Simulation summary

## GeSi$_{5}$C$_{5}$Sn in P3m1, neutral missing Si atom (site 4 of 5), 36-atom cell, from the pure elements
DFT-PBE results
remark: doubtful: it includes the strain energy of another functional's geometry
defect formation enthalpy ΔH$_{f}$: 6.2 eV

## Be$_{3}$ZnO$_{4}$ in Amm2, neutral missing Be atom (site 2 of 2), 32-atom cell, from the pure elements
PET-OMat-S (machine-learned potential) results
defect formation enthalpy ΔH$_{f}$: 7.4 eV

## GeBi2Te4 in R-3m, neutral O interstitial, 28-atom cell, from the pure elements
SevenNet-0 (machine-learned potential) results
remark: doubtful: it includes the strain energy of another functional's geometry
defect formation enthalpy ΔH$_{f}$: -0.2 eV

## ordered Ge$_{1.5}$Si$_{1.5}$N$_{4}$ in R$\bar{3}$m, neutral missing N atom (next to 3 Ge and 1 Si), 28-atom cell, from the pure elements
DFT (LDA) results
remark: doubtful: it includes the strain energy of another functional's geometry
defect formation enthalpy ΔH$_{f}$: 4.1 eV